Calculated properties

According to DFT-r2SCAN, a Zn atom (bonded to 4 O; 3.81 Å from the defect) at interstitial H (charge -1; as H on metal; nearest metals In at 1.8 Å, In at 1.9 Å, In at 3.0 Å, In at 3.4 Å and Zn at 3.7 Å) in amorphous ternary oxide containing indium and zinc in a mole ratio of 2 to 1 (remark: not checked against measurements; a learned potential made the glass; usually not the lowest form at this charge; includes a lasting rearrangement of the glass; without the cell's charged background, about 0.2 eV higher per unit of positive charge; with the core hole its sign may differ) has a ΔEB(Zn 1s, initial state) with respect to the pristine-film Zn average of 0.21 eV and an initial-state zinc 1s core-electron binding energy minus that of the same atom without the defect of 0.31 eV.

At the r2SCAN+rVV10 level, the short-circuited TiN(111)/Pca2_1-Hf0.5Zr0.5O2(001)/TiN(111) heterostructure with each electrode terminated by its Ti plane (8 cation planes thick, ordered alloy, rock-salt TiN strained to fit the film, abrupt single-domain model, polarization counted from cubic fluorite, with Sc in place of all the outermost cations and 1/2 O removed for each outermost cation at its top interface, polarized toward the top interface) (remark: not checked against measurements; the film became distorted at an interface) shows an out-of-plane electric field in the film (negative when opposite to the polarization) of -2.8 MV/cm.